{"compound": "(101) surface of α-cristobalite SiO2 with 4.9 Q³ silanols/nm²", "system": "band of the Si-O stretch of OH bonded to Si (mixed with the motion of the slab's own bonds; the higher in wavenumber of 2 such; one mode per cell) at the reacting site after the step O-H* + SiMe2(NMe2)2 → O-SiMe2(NMe2)* + HNMe2, 1.6 nm² cell", "method": "rev-vdW-DF2", "remark": "such values missed their lab check in r2SCAN+rVV10; the product may have lower forms", "band position (harmonic approximation) [cm-1]": 935}